DFT results

Compound & Space group & System & Theory & Remark & Result & experimental value \\
\hline
Pt2Zr2SeS7 & - & sheet & PBEsol & doubtful: it includes the strain energy of another functional's geometry & enthalpy of mixing from the two-dimensional end members Pt4SeS7 and Zr4SeS7 of the same structure type 61.58 meV/atom & - \\
IrCoGeSi & P21 & (100) surface, 9.4 Å film & PBEsol & - & workfunction 4.7 eV & - \\
Sn4As3 (10-11) surface & R-3m & t_film = 7.0 Å & PBE & doubtful: it includes the strain energy of another functional's geometry & surface energy per unit area 0.4 J m⁻² & - \\
SnGe2 & P-3m1 & - & PBEsol & - & cell parameter a 4.223 Å; c lattice constant 10.36 Å; crystal density 5.478 g/cc; average nearest-neighbor distance ⟨dNN⟩ 2.513 Å; minimum interatomic distance excluding H atoms 2.464 Å & - \\
GaIn2PAs2 & Cm & - & PET-MAD-S 1.6 (machine-learned potential) & without LO-TO splitting & highest Γ-point phonon frequency 335 cm^-1 & - \\
Au2CuSc3Si3 & Amm2 & - & PBEsol & - & crystal density 7.670 g/cc; average nearest-neighbor distance ⟨dNN⟩ 2.550 Å; cell parameter a 3.943 Å; b-axis length 11.46 Å; c lattice constant 6.485 Å; average distance from Cu to its 12 nearest neighbors 2.815 Å & - \\
TiPdSi2 & P21/m & - & PBE & - & heat of formation -0.5 eV atom⁻¹ & - \\
NbTaTi2C4 & R3m & - & r2SCAN & - & D(E) averaged from about 0.4 eV below to about 0.4 eV above EF 0.280 states/eV per atom & - \\
SiGe & R-3m & - & r2SCAN & - & calculated widest gap in the density of states around EF 0.634 eV; calculated energy gap between occupied and unoccupied states 0.634 eV & Si0.5Ge0.5 (alloy, amorphous): optical gap = 1.43 eV (film, hydrogenated a-Si,Ge:H, about 50 at.% Ge, magnetron sputtered, Tauc plot) \\
Hg3CdTe4 & P-43m & arsenic replacing tellurium (As(Te)), x_As = 12.5% & r2SCAN+rVV10 & - & calculated energy gap between occupied and unoccupied states 0.000 eV & - \\
Al4YN5 (100) surface & C2/m & t_film = 17.4 Å & HSE06 & - & calculated VBM–CBM gap 1.1 eV & - \\
NbTiSi4 & Amm2 & - & PET-OMat-S (machine-learned potential) & - & atomic volume 15 Å³ per atom & - \\